Within LAK on r2SCAN geometries, an O atom (of a hydroxyl; neighbours Ga at 2.00 Å (which has 5 O), In at 2.17 Å (6 O); H at 0.987 Å; 0.99 Å from the defect) at interstitial H (charge -1; as a hydroxyl; nearest metals Ga at 2.4 Å, In at 2.5 Å, In at 2.8 Å, In at 3.2 Å and Zn at 3.3 Å) in amorphous InGaZnO4 generated with a cooling rate of 3 K/ps (remark: such values missed their lab check; a learned potential made the glass; it may ionize in a larger cell; metals trap two of the electrons, and in HSE06 such forms are almost never as stable as charge +1; includes a lasting rearrangement of the glass; the sign means little, as η is near 1) is found to have a quadrupole coupling C_Q of ¹⁷O of -5.18 MHz and a field-gradient asymmetry η of 0.91.
one K atom on free-standing monolayer 1H-WS2 with one W vacancy (where it lands, in a periodic sheet of 80 atoms) was studied in HSE06+rVV10 on r2SCAN+rVV10 geometries, where its highest filled level relative to the vacuum (on the atom's side) equals -4.71 eV and its lowest empty level relative to the vacuum (on the atom's side) equals -4.06 eV.
Within PBEsol on HSE06 geometries, a Si dangling bond (backed by three Si, a model of the Pb1 centre) with added OH (charge 0; 0.5 Å into the amorphous SiO2 from the interface; nearest its centre are O at 0.5 Å, H at 1.0 Å and Si at 1.3 Å) in a stack of SiO2 film on the Si(001) substrate (remark: atoms' shifts narrowly missed their lab check; one small model of the interface) is found to have an initial-state Si 2p binding-energy shift caused by the defect (one atom 1.3 Å from the defect's centre) of 0.48 eV, an initial-state O 1s binding-energy shift caused by the defect (one atom 2.7 Å from the defect's centre) of 0.38 eV, an initial-state Si 2p binding-energy shift caused by the defect (one atom 3.0 Å from the defect's centre) of -0.02 eV, an initial-state Si 2p binding-energy shift caused by the defect (one atom 3.1 Å from the defect's centre) of -0.13 eV, an initial-state Si 2p binding-energy shift caused by the defect (one atom 3.2 Å from the defect's centre) of -0.10 eV and an initial-state O 1s binding-energy shift caused by the defect (mean over 2 atoms 3.2 Å from the defect's centre) of 0.09 eV.
the gas-phase reaction [Sc(NHMe)3]2 → 2 Sc(NHMe)3 was studied in a collision-limit estimate on CCSD(T)//PBE0-D3(BJ) (remark: not checked against measurements), where its log10 of an upper bound on the high-pressure rate constant in s⁻¹ (200 °C) equals -10.4, its log10 of an upper bound on the high-pressure rate constant in s⁻¹ (300 °C) equals -5.1 and its log10 of an upper bound on the high-pressure rate constant in s⁻¹ (400 °C) equals -1.3.
*SiCl2F → *SiCl2 + *F on NiSi2(111) (Si-terminated) was studied in RPBE//rev-vdW-DF2, where its activation barrier from the adsorbed reactant equals 1.22 eV.
the aqueous-phase ligand exchange [Co(H2O)6]²⁺ + C3H3N2⁻ → [Co(C3H4N2)(OH)(H2O)4]⁺ + H2O (ligand, in any protonation state: pyrazole) was studied in ωB97M-V/SMD//B3LYP-D4 with 12 explicit outer waters (remark: this method missed its lab check; the method's mean absolute error on like measurements is 1.8 log units), where its log10 of the binding constant at 25 °C equals 8.7 and its standard Gibbs energy of reaction at 25 °C equals -49.7 kJ/mol.
zb-ZnO:Be with Be on 25% of cation sites (stress-free, one quasi-random Zn36Be12O48 cell) was studied in DFT (r2SCAN) (remark: not checked against measurements), where its lattice constant a equals 4.356 Å.
atomic H adsorbed on Al-terminated θ-CuAl2(001) precovered with 6.8 CH3 per nm² (1.46 nm² cell) was studied in rev-vdW-DF2 (remark: the surface itself rearranges), where its shortest bond from adsorbate H to surface Al equals 1.67 Å.